Within r²SCAN, Ti2GeSi3 [Pmmn] is found to have an energy of the highest-frequency phonon mode of 52 meV. Within r2SCAN+rVV10, ThP2S6 [P4_2/m] is found to have a 1D u_rms(Th) at 298 K of 0.112 Å, a 1D u_rms(P) at 298 K of 0.118 Å and a 1D u_rms(S) at 298 K of 0.141 Å.